Within DFT-LDA, In-doped rutile TiO2 with 2 In replacing Ti and 1 O vacancy per 8 formula units (Imm2 symmetry, lowest in energy of the configurations tested, relaxed at zero stress, axes as in ideal rutile (a ≤ b)) (remark: not checked against measurements) is found to have an a of 4.639 Å, a lattice parameter b of 4.639 Å, a lattice constant c of 3.053 Å, a volume per formula unit of 32.78 Å^3 and a maximum deviation of the cell angles from 90° of 3.7 deg. the gas-phase dissociation MoSF3 → MoF3 + S was studied in B2GP-PLYP-D3(BJ)//ωB97X-D3(BJ) (remark: not checked against measurements), where its dissociation energy at 0 K equals 4.03 eV.